SF₆ adsorbed on chlorinated m-HfO₂(1̄11) (2.3 nm⁻² terminal Cl, 6.9 nm⁻² bridging Cl), undissociated, 0.76 molecules/nm² / r²SCAN+rVV10 (remark: not checked against measurements) / E_ads (negative for stable adsorption) -0.27 eV
a-In–Ga–Zn–O with cation ratio In:Ga:Zn = 3:1:1, In atom (neighbours O at 2.13, 2.13, 2.16, 2.22, 2.23 and 2.28 Å; nearest metal Zn at 3.03 Å; 5.09 Å from the defect) at an O vacancy (charge +1; the missing O was bonded to 4 In; nearest metals In at 1.9 Å, In at 2.1 Å, In at 2.3 Å, In at 2.8 Å and Zn at 3.8 Å) / LAK on r²SCAN geometries (remark: not checked against measurements; a learned potential made the glass; the structure isn't a minimum in HSE06; the isotropic part lacks core polarization; this form is never the stable one in HSE06) / isotropic hyperfine parameter a for In-115 60.4 MHz / smallest-magnitude principal value of the ¹¹⁵In hyperfine tensor 57.5 MHz / principal hyperfine parameter A_ii of ¹¹⁵In (second largest in magnitude) 57.6 MHz / largest-magnitude principal value of the ¹¹⁵In hyperfine tensor 66.1 MHz
dissociative (e,2e) ionization of gas-phase SnF₄(AsH₃) to AsH₃⁺ and neutral SnF₄ / r²SCAN-D4//ωB97X-D3(BJ) (remark: not checked against measurements) / thermochemical threshold E_th(0 K) 10.20 eV
an isolated pair of neutral Ga and Os atoms, lowest electronic state found, head-on collision, by centre-of-mass energy / scalar-relativistic CCSD(T) (remark: not checked against measurements; lacks spin-orbit coupling, which matters here) / r_min at 3 eV 1.767 angstrom / r_min at 10 eV 1.603 angstrom / r_min at 100 eV 1.120 angstrom
gas-phase reaction GaMe2Br → GaMeBr + Me / CCSD(T)//PBE0-D3(BJ) (remark: not checked against measurements) / BDE at 298 K 314.3 kJ/mol
AlN(0001), with NH2 on three in four of the top Al atoms and NH3 on the rest, carrying the product of N-H* + RuO4 → N-RuO3(OH)*, reaction RuO3(OH)* + H2 → RuHO2(OH)2*, 1.00 nm² of surface per supercell / r²SCAN+rVV10 (remark: other bonds change too; the polar slab has an unscreened field; the reference surface relaxed to a lower form; the surface rearranged as it relaxed) / H–O bond length of the newly formed bond in the product 0.97 angstrom / Ru–H bond length of the newly formed bond in the product 1.64 angstrom
CaSi (Cmcm), 0.2 at.% excess Si / RPBE + transition-state theory with r²SCAN vibrations (remark: the same calculation in r2SCAN missed its lab check on diffusion in compounds; a lower path may exist) / activation energy for net-transport (non-tracer) diffusion of whole formula units along the b axis at 300 °C 1.37 eV / log10 of the mass-transport (not tracer) diffusion coefficient of whole formula units in cm²/s at 100 °C along the b axis -22.1 / log10 of the mass-transport (not tracer) diffusion coefficient of whole formula units in cm²/s at 300 °C along the b axis -15.6 / log10 of the mass-transport (not tracer) diffusion coefficient of whole formula units in cm²/s at 400 °C along the b axis -13.8
bare TiN(100) versus amorphous SiO₂ with 4.1 OH per nm², initial uptake of MoCl5 after the inhibitor (tert-butyl)(dimethylamino)dimethylsilane (100 Pa; a layer with a one-molecule gap in each cell wherever it stays), gas-phase precursor at a pressure of 10 Pa / transition-state theory on rev-vdW-DF2//r²SCAN+rVV10 (no better than guessing on published processes) (remark: this method missed its lab check on sticking probabilities; first steps on ideal surfaces, not a film's selectivity; one patch of a glass that a learned potential made; the slab has a lower form; this approach missed its lab check on selectivity) / log10 of the uptake rate on TiN(100) over that on SiO₂ at 250 °C 7.2